DFT results

At the r²SCAN level, a neutral Al vacancy in B2 AlSc (Pm-3m) (aluminum-rich environment) shows a defect formation energy of 1.41 eV.
At the r²SCAN level, a neutral Cr vacancy in AlB2-type CrB2 (P6/mmm) (Cr-rich) shows a defect formation energy of 1.39 eV.
According to r²SCAN, a neutral Sc vacancy in trigonal C2Hf3S2Sc (P3m1) (scandium-rich environment) has a defect formation energy of 4.43 eV.
According to r²SCAN, a neutral Al vacancy in Heusler AlCo2V (aluminum-rich environment) has a defect formation energy of 4.17 eV.
According to r2SCAN+rVV10, a neutral Te vacancy in tetragonal lead tin telluride Pb3SnTe4 (P4/mmm) (1d site (0.5, 0.5, 0.5), under Te-rich conditions) has a defect formation energy of 2.30 eV.
At the r2SCAN+U+rVV10 level, a neutral Co vacancy in tetragonal cesium cobalt bromide Cs3CoBr5 (I4/mcm) (cobalt-rich environment) shows a defect formation energy of 3.67 eV.
According to r²SCAN, a neutral Al vacancy in τ-manganese aluminum (aluminum-rich environment) has a defect formation energy of 2.75 eV.
According to r²SCAN, a neutral Au vacancy in cubic Th3Au3Pb4 intermetallic (I-43d) (gold-rich environment) has a defect formation energy of 1.47 eV.
According to r²SCAN, a neutral Mg vacancy in tetragonal yttrium magnesium germanide Y2MgGe2 (P4/mbm) (magnesium-rich environment) has a defect formation energy of 1.86 eV.
At the r²SCAN level, a neutral In vacancy in Zr5Rh2In4 (Pbam) (site 4h at 0.2 0.57 0.5, In-rich) (remark: ends as Rh on In's site beside a vacancy of Rh) shows a defect formation energy of 2.37 eV.
According to r²SCAN, a neutral P vacancy in γ-Zn3(PO4)2 (P21/c) (P-rich) has a defect formation energy of 12.57 eV.
According to r²SCAN, a neutral In vacancy in monoclinic Ag2GeIn2S6 (Cc) (Wyckoff position 4a at (0.02, 0.41, 0.3), In-rich limit) has a defect formation energy of 4.26 eV.